{"compound": "reaction Si(SiH3)F2-SiH3 + HF (Si-Si cleavage, aqueous, Si cluster model)", "system": "no further explicit waters, etchant at 1 mol/L, direct path with no adduct", "method": "ωB97M-V/SMD//B3LYP-D4", "remark": "this method missed its lab check", "ΔG of the reactant complex vs. separated reactants (25 °C) [kJ mol⁻¹]": 21.3, "Gibbs energy of the transition state relative to the separated reactants (Si-F forms, Si-Si breaks and H transfer, 25 °C) [kJ/mol]": 164.1, "ΔG_PC relative to isolated reactants (T = 25 °C) [kJ mol⁻¹]": -132.1}
{"compound": "CdMo6Se8", "space_group": "R-3", "system": "r2SCAN structure", "method": "DFT (r2SCAN)", "ρλ along the a axis at constant λ [×10⁻¹⁶ Ω m²]": 48.0, "(ρ₀λ)_c, constant mean free path [×10⁻¹⁶ Ω m²]": 40.6, "resistivity scaling figure of merit ρλ (constant-λ approximation, from orientation-averaged σ) [×10⁻¹⁶ Ω m²]": 45.2}
{"compound": "hafnium silicate", "space_group": "I41/amd, No. 141", "system": "H in an interstitial position next to H in an interstitial position, charge -2, atom: Hf with 8 O at 2.10 to 2.33 Å, 2.9 Å from the defect", "method": "r2SCAN ΔSCF", "remark": "such values missed their lab check, which had only other elements; the frozen core may make Hf's shifts 10 to 20% too large", "Hf 4f core-level shift (CLS) referenced to the ideal bulk crystal [eV]": -0.95, "initial-state Hf 4f binding-energy shift with respect to the pristine crystal [eV]": -0.91, "final-state term of the Hf 4f CLS (referenced to the defect-free bulk) [eV]": -0.04}
{"compound": "missing O atom near the interface of amorphous HfO2 with amorphous InGaZnO4", "system": "6.3 Å into the amorphous InGaZnO4 from interface 1, total charge +2, reaction: H in the O vacancy + H on a nearby anion → the vacancy + H2", "method": "hybrid DFT (HSE06)", "remark": "one path at one site in one model; the end was held apart, and is no minimum; the H2 is bound to the site; a doubtful saddle; no saddle lies above both ends; not checked against measurements", "reverse barrier [eV]": 0.00}